Computed values

r²SCAN run on Al1 Cr4 V1 [P4/mmm] finished: G = 95.0 GPa, E = 224 GPa, lateral contraction ratio ν = 0.18, ρ = 5.95 g/cm³, bulk modulus of elasticity = 115 GPa, A^U = 0.01
r2SCAN+rVV10 run on Sn1 Te3 Tl4 [I4/mcm] finished: bulk-to-shear modulus ratio = 1.85, vl = 2.59 km s⁻¹, transverse speed of sound = 1.45 km s⁻¹, average speed of sound = 1.62 km s⁻¹, TD = 152 K, minimum phonon thermal conductivity = 0.31 W/m·K; vs observed: Debye temperature 118 K (polycrystal)
r²SCAN run on Na3 Pa1 Se6 Zr2 [P-1] finished: mean energy of the filled selenium 4p states measured from the Fermi level = -3.94 eV
r2SCAN+rVV10 run on Ra1 S3 Sr2 [P-3m1] finished: average Bader volume of Ra = 30.9 Å³, average Bader volume of Sr = 19.3 Å³, average Bader volume of S = 36.6 Å³
r²SCAN run on As2 Hf1 Te2 Zr1 [Imm2] finished: calculated Eg = 0.00 eV
r²SCAN run on Al2 Pt1 Ru1 [Fm-3m] finished: average QTAIM charge of Ru = -1.74 e, average QTAIM charge of Pt = -2.62 e, average QTAIM charge of Al = 2.18 e
r2SCAN+U shifted to the HSE06 gap run on Co1 I1 Mn1 O6 [P-31c] finished: refractive index perpendicular to the c axis at 589 nm = 2.31, RI at 589 nm (along c) = 2.14
HSE run on Tl2U2HfTe6 [C2/m] finished: calculated Eg = 0.50 eV
r²SCAN run on Co1 Pd1 V2 [P4/mmm] (remark: metallic, and in good metals electrons carry most of the heat) finished: bulk-to-shear modulus ratio = 2.11, vl = 5.73 km s⁻¹, transverse speed of sound = 3.09 km s⁻¹, average speed of sound = 3.45 km s⁻¹, TD = 437 K, minimum phonon thermal conductivity = 1.2 W/m·K
r²SCAN run on Co3 H2 Y1 [R-3m] finished: magnetization M = 0.60 μ_B/atom
r²SCAN run on Ge2 Hg1 La2 [P4/mbm] finished: NN Ge–Ge separation = 2.50 Å, distance between the nearest mercury and germanium atoms = 3.13 Å, distance between the nearest lanthanum and germanium atoms = 3.13 Å
r2SCAN+rVV10 run on C13H15NO4S [P21] finished: S NQCC (absolute value) = 34.3 MHz, frequency of the uppermost S NQR line = 18.2 MHz